Simulation summary

HSE06 on r2SCAN geometries gives an O atom (of a hydroxyl; neighbours In at 2.11 Å (which has 5 O), In at 2.12 Å (6 O); H at 0.989 Å; 0.99 Å from the defect) at interstitial H (charge -1; as a hydroxyl; nearest metals Ga at 2.6 Å, In at 2.6 Å, In at 2.6 Å, In at 2.7 Å and In at 3.2 Å) in In-Ga-O in the amorphous phase (In:Ga at. ratio 1:1) (remark: such values missed their lab check; a learned potential made the glass; it may ionize in a larger cell; metals trap two of the electrons, and in HSE06 such forms are almost never as stable as charge +1; the sign means little, as η is near 1) a ¹⁷O quadrupolar coupling constant C_Q of 4.34 MHz and a quadrupole asymmetry parameter η of 0.95.

LAK on r2SCAN geometries predicts that an O atom (bonded to 2 In and 1 Ga; to 3 In and 1 Ga without the defect; 2.84 Å from the defect) at an O vacancy holding one H (charge +1; as H on metal; the missing O was bonded to 1 In, 1 Ga and 1 Zn; nearest metals Ga at 1.8 Å, Zn at 1.9 Å, In at 2.2 Å, In at 3.5 Å and Ga at 3.5 Å) in amorphous InGaZnO_x (In/Ga/Zn molar ratio 2/1/2) (remark: such values missed their lab check; a learned potential made the glass) has a ¹⁷O quadrupolar coupling constant C_Q of 2.95 MHz.

r²SCAN gives an O atom (bonded to 2 In, 1 Ga and 1 Zn; 3.96 Å from the defect) at interstitial H (charge +1; as a hydroxyl; nearest metals Ga at 2.4 Å, In at 2.5 Å, In at 2.7 Å, In at 2.9 Å and In at 3.0 Å) in non-crystalline InGaZnO4 (remark: such values missed their lab check; a learned potential made the glass) a ¹⁷O quadrupolar coupling constant C_Q of 1.82 MHz and a quadrupole asymmetry parameter η of 0.69.

r2SCAN with semicore states gives an O atom (bonded to 2 In and 1 Zn at 1.99 to 2.09 Å) in amorphous In-Ga-Zn oxide (In:Ga:Zn = 3:1:1) (defect-free, quenched sample 2) (remark: such values missed their lab check; a learned potential made the glass; the sign means little, as η is near 1) a ¹⁷O quadrupolar coupling constant C_Q of 2.59 MHz.